Compound & Symmetry & System & Functional & Remark & Result \\
\hline
zinc-blende GaP & F-43m & interstitial As, charge -1 & r²SCAN & - & d(As–P) to the closest P atom 2.24 angstrom; As–P stretching force constant for the nearest P atom 11.6 eV/Å²; d(As–Ga) to the closest Ga atom 2.33 angstrom; As–Ga stretching force constant for the nearest Ga atom 9.6 eV/Å²; separation of arsenic from its 2nd nearest neighbouring gallium atom 2.37 angstrom; bond-stretching force constant between arsenic and its 2nd closest gallium atom 8.2 eV/Å² \\
HfZrO4 & Pc & Sc on Hf's site next to Ta on Hf's site, polar orthorhombic phase, Hf and Zr in alternate (001) planes, charge +1, spin 1/2, about C1 symmetry & r2SCAN on HSE06 geometries & - & sum of Hf atomic spin populations -0.01 electrons; sum of O atomic spin populations 1.04 electrons; sum of Sc atomic spin populations -0.01 electrons; sum of Ta atomic spin populations 0.00 electrons; sum of Zr atomic spin populations -0.02 electrons \\
HfF4(100) & - & reaction Hf* + F* + H2O(g) → Hf(OH)* + HF(g) at a top Hf atom (originally bonded to 6 F), 1.52 nm² cell & rev-vdW-DF2//r2SCAN+rVV10 & not checked against measurements & ΔE_uptake of the ligand 0.18 eV \\
bare Al(111) & - & band of the antisymmetric deformation of CH3 bonded to N (4 modes per cell) at the reacting site after the step SiMe3* → SiMe2* + Me* (earlier: SiMe3(NMe2) dissociates at its bond to NMe2), 1.1 nm² cell & r2SCAN+rVV10 & such values missed their lab check in r2SCAN+rVV10; the product may have lower forms & intensity-weighted band center in the harmonic approximation 1481 cm-1; harmonic freq. (deuterated, H → D) 1069 cm-1 \\
near-interfacial V_O defect with one S atom added, a-Al2O3 on a-InGaZnO4 & - & depth in a-Al2O3 = 0.4 Å, relative to interface 2 & HSE & one site in one model; includes a wider rearrangement of the stack; a lower state of another sort isn't counted; an unsure charge correction; a lower structure may be missing; not checked against measurements & Eb(S) at EF = EC of a-InGaZnO4 (vs. free S atom, Eb > 0 means bound) 2.65 eV \\
first reaction intermediate formed when HF breaks the Zr-O bond of Zr(OH)3-OZr(OH)3 (a model cluster for ZrO2) in water & - & 1 further explicit water, etchant at 1 mol/L, a path on which the metal first binds the new group; at this point: with the bond whole and a new group other than water on the metal & ωB97M-V/SMD//B3LYP-D4 & - & Wiberg bond order between the central Zr and the leaving O 0.74; q_IAO(central Zr) 1.73 e; IAO charge on the leaving O -0.85 e; Zr-F WBO (newly formed bond) 0.59 \\
interstitial-type H defect near the interface of a monoclinic HfO2(001) layer on non-crystalline SiO2 & - & on the a-SiO2 side, 0.2 Å from interface 2, bonds: 1 O at charge +2, 1 Hf and 1 Si at charge -1 & HISS & one site in one model; shallow levels aren't counted & most stable charge state for EF at the valence band maximum of monoclinic HfO2 2 e; stable charge with the Fermi level at the CBM of monoclinic HfO2 -1 e \\
antipolar Pbca-Hf0.5Zr0.5O2 with 6.25% of the host cations replaced by strontium and 12.5% by niobium & - & fully relaxed, single Hf13Zr13Nb4Sr2O64 SQS & DFT-LDA & not checked against measurements & energy above the polar orthorhombic phase (Pca2_1) -15.7 meV per formula unit \\
bare TiN(100) & - & B atom (in BCl2; bonded to 2 Cl, and to N and Ti of the surface) of the adsorbed product of the step BCl3 → BCl2* + Cl*, coverage 0.86 per nm² & r2SCAN ΔSCF on r2SCAN+rVV10 geometries & not checked against measurements; the product may have lower forms & work-function-corrected B 1s binding energy shift vs. B with 3 bonded Cl neighbours in BCl3 vapour (Φ of the adsorbate-free surface added) -6.82 eV; B 1s binding-energy shift excluding final-state relaxation, with the pre-adsorption surface work function added (reference: B bonded to 3 Cl in gas-phase BCl3) -3.35 eV; final-state (FS) term of the B 1s CLS (ref. B bound to 3 Cl in BCl3 gas, adsorbate-free surface WF added) -3.47 eV \\
bare Pt(111) & - & ordered monolayer of the sulfonic acid C12H26O3S (R-SO3H → RSO3* + ½ H2, R = dodecyl), 3.75 molecules per nm², 1 per cell & rev-vdW-DF2 & this kind of calculation missed its lab check; such changes were mostly too negative & work function shift relative to the uncoated surface -0.25 eV \\
Si & - & Ru interstitial (Ru_i), neutral defect with 2 unpaired electrons & HSE06 (partly with r2SCAN force constants) + T-matrix and Boltzmann transport & the same calculation in r2SCAN missed its lab check; leaves out scattering by the defect's spin or reorientation; from a small supercell, whose images affect the defect strongly & 300 K lattice thermal conductivity at a defect density of 1E17 cm-3 173 W/m·K; kL (300 K, defect conc. 1e18 cm⁻³) 166 W/m·K; lattice thermal conductivity (LTC) with 1 × 10^19 defects/cm^3 at room temperature 135 W/m·K; κph (T = 300 K, N_def = 1 × 10²⁰ cm⁻³) 72.7 W/m·K \\
tungsten silicide (WSi2) & I4/mmm, no. 139 & free-standing 1.14 nm thick (110) film, 5 atomic layers thick, top surface covered by an ordered nitrogen overlayer at 5.6 atoms nm⁻², T = 300 K, current ∥ [1-10] & r²SCAN & not checked against measurements & conductance per unit width in the ballistic limit (Fermi energy shifted by -0.2 eV) 5.67 G₀/nm; conductance per unit width in the ballistic limit (Fermi energy shifted by -0.1 eV) 5.62 G₀/nm; conductance per unit width in the ballistic limit (Fermi energy shifted by +0.1 eV) 6.10 G₀/nm; conductance per unit width in the ballistic limit (Fermi energy shifted by +0.2 eV) 5.19 G₀/nm \\
BN & F-43m, no. 216 & H–Si complex (H_i–Si_B), charge +1, spin 1/2, about C3v symmetry, nucleus: N with 4 B at 1.53 to 1.57 Å, 3.13 Å from the atom with the most spin, mean of 3 alike & DD-PBE0 on HSE06 geometries & this charge is never the stable one & isotropic hyperfine parameter A_iso of ¹⁴N 5.91 MHz; nitrogen-14 anisotropic hyperfine parameter (A∥ − a)/2 0.61 MHz; ¹⁴N nuclear quadrupole coupling constant -0.16 MHz; atomic spin population (Voronoi partitioning) 0.010 electrons \\
molecular N2 at an interstitial site in a-In-Zn-O (In:Zn atomic ratio 1:5) & - & void-adjacent site where it sits as molecular N2 in charge state 0, neither N bonded to a metal, EF at the CBM, relative to N2 gas & HSE & a learned potential made the glass; not checked against measurements; without dispersion; one site in one model; includes a lasting rearrangement of the glass & defect formation energy, q = 0 1.92 eV \\
an α-In2Se3-type monolayer of In2Te3 & - & in a form with both metals fourfold, on the polar form's lattice & r²SCAN & not checked against measurements & energy measured from that of the polar configuration 83.12 meV per 5-atom cell \\
O vacancy in amorphous In2O3 (in cells of 150 atoms) & - & Fermi level at the conduction band edge, relative to ½O2 & HISS & a learned potential made the glass; not checked against measurements; some of its traps are shallow in r2SCAN, and may ionise in a larger cell & σ(E_f) over sites, q = 0 0.41 eV \\